At the PBEsol on HSE06 bands+SOC level, SnSi2 (space group I4_1/amd, no. 141) (+0.8% biaxial strain in the (110) plane) shows an electron mobility perpendicular to the strained plane at room temperature of 2281 cm²/(V s), an isotropically averaged hole mobility (T = 300 K) of 4953 cm²/(V s), a ⟨μh⟩ in the strained plane (300 K) of 4700 cm²/(V s) and a hole mobility μh normal to the plane of strain at room temperature of 5460 cm²/(V s).
At the PBEsol on HSE06 bands+SOC level, SiGe (space group Pmma, no. 51) (+3% biaxial strain in the (010) plane) shows an electron mobility perpendicular to the strained plane at room temperature of 16160 cm²/(V s).
At the PBEsol on HSE06 bands+SOC level, AlBN2 (space group Pm, no. 6) (remark: doubtful) shows an electron mobility perpendicular to the strained plane at room temperature of 91.86 cm²/(V s).
At the PBEsol on HSE06 bands+SOC level, SnSi3 (space group R3m, no. 160) (-1.6% biaxial strain in the (0001) plane) shows an electron mobility perpendicular to the strained plane at room temperature of 816.6 cm²/(V s).